DFT results

According to r2SCAN meta-GGA, Ni3In (Pm-3m) has a density of states within about 0.2 eV of the Fermi level of 0.689 states/eV per atom, a mean Fermi velocity of 2.979 10⁵ m/s, a spin polarisation near the Fermi level of -64.24 % and a largest spin moment on one atom of 0.354 μB.

At the r2SCAN meta-GGA level, a neutral Zn vacancy (V_Zn) (site 2 of 3) in AuPd4Zn5 (#123) (40-atom cell) shows a mean outward shift of the defect site's first shell of neighbours of -0.031 Å and a largest shift of a host atom of 0.068 Å.

At the HSE06 hybrid DFT level, Br substituting for I (site 2 of 2) in a sheet of Bi2STeI2 (1 in 12) shows a calculated widest gap near the Fermi level of 1.997 eV and a calculated gap between filled and empty levels of 1.997 eV.

At the HSE06 hybrid DFT level, a neutral O vacancy (V_O) (site 2 of 3) in barium sulfate (#62) (48-atom cell) shows a calculated widest gap near the Fermi level of 6.779 eV and a calculated gap between filled and empty levels of 6.779 eV.

According to TASK, a freestanding sheet of Hf3Se6Te2V (#6) (1 layer) has a work function of 5.74 eV.

At the SevenNet-0 (machine-learned potential) level, F7InLuSc (#71) shows a bulk modulus of 71 GPa.

According to r2SCAN meta-GGA, Os substituting for Fe in Mn6FePt (P4/mmm) (1 in 4) (remark: doubtful) has a density of states within about 0.4 eV of the Fermi level of 0.778 states/eV per atom, a spin polarisation near the Fermi level of -29.23 %, a net spin moment of the cell of 57.43 μB and a largest spin moment on one atom of 3.888 μB.

At the PBEsol+U level, Rh substituting for Bi in rhombohedral BiFeO3 (R3c) (1 in 8) shows a net spin moment of the cell of 0.000 μB and a largest spin moment on one atom of 4.175 μB.

According to r2SCAN meta-GGA, substitutional Sn (Sn_Te) in tellurium (#152) (1 in 27) (remark: doubtful) has a substitution energy of 0.22 eV.

At the PET-OMat-S (machine-learned potential) level, a neutral S vacancy (site 1 of 4) in GeSb4S7 (P-3m1) (36-atom cell, from the pure elements) (remark: doubtful: it includes the strain energy of another functional's geometry) shows a defect formation energy of 1.11 eV.

At the HSEsol level, Ga2Sc3Zn7 (100) (#12) (4.2 Å film) (remark: doubtful) shows a work function of 3.97 eV.

At the DFT (PBEsol) level, Zn at the Cr position (Zn_Cr) (site 2 of 3) in chromium(III) selenide (#163) (1 in 16) (remark: doubtful: the average over energy may be far from the value at the Fermi level itself, and can even change the other way) shows a spin polarisation near the Fermi level of 80.34 %.

At the DFT (PBEsol) level, Pd at the Ag position (Pd_Ag) (site 1 of 4) in Ag8Ba3 (#71) (1 in 24) (remark: doubtful: it relaxed to a cell whose proportions differ from the given one's by over 8%) shows a density of states within about 0.4 eV of the Fermi level of 0.396 states/eV per atom.

At the PET-MAD-S 1.6 (machine-learned potential) level, Ag6Au2Sb (#71) shows a shear modulus (Hill average) of 19.18 GPa, a Young's modulus (Hill average) of 53.81 GPa, a Poisson's ratio (Hill average) of 0.403, a longitudinal speed of sound in a polycrystal of 3.185 km/s, a transverse speed of sound in a polycrystal of 1.285 km/s and an elastic Debye temperature of 163.9 K.

At the N12 level, AlPd4Sc5 (110) (#123) (9.3 Å film) shows a density of states within about 0.2 eV of the Fermi level of 0.695 states/eV per atom.

At the DFT (PBEsol) level, Ni3TiZn2 (10-10) (#164) (3.5 Å film) shows a work function of 3.79 eV.

At the DFT-LDA level, Ge3Se4 (110) (#12) (10.7 Å film) shows a work function of 4.98 eV.

According to r2SCAN meta-GGA, Sr at the Ba position (Sr_Ba) (site 2 of 3) in Ba5La3S8 (#166) (1 in 10) has a density of states within about 0.4 eV of the Fermi level of 0.342 states/eV per atom.

According to r2SCAN meta-GGA, a neutral Ag-on-Pt antisite (next to 12 Pt) in Pt7Ag (Fm-3m) (32-atom cell, Pt-rich) has a defect formation energy of 0.54 eV.

At the DFT (PBEsol) level, ordered Ta0.75Nb0.25Au2 (#71) shows an energy of formation of -0.14 eV per atom.

At the sX-LDA level, the (11-20) surface of CaAlAsO (P63mc) (3.9 Å film) shows an ionization potential of 5.23 eV.

At the DFT (PBEsol) level, a neutral Cu vacancy (V_Cu) (site 2 of 2) in AlCuPt (#164) (36-atom cell, from the pure elements) (remark: doubtful) shows a defect formation energy of 0.11 eV.

At the r2SCAN meta-GGA level, P at the N position (P_N) (site 3 of 6) in ordered Zr0.5Ti0.5N (#99) (1 in 24) shows a substitution energy of 4.39 eV.

At the HSE06 hybrid DFT level, Al3Cu2RhZr3 (#189) shows a density of states within about 0.4 eV of the Fermi level of 0.545 states/eV per atom, a shear modulus (Hill average) of 66.24 GPa, a Young's modulus (Hill average) of 170.9 GPa, an elastic constant C11 of 210.9 GPa, an elastic constant C12 of 91.24 GPa and an elastic constant C13 of 109.6 GPa.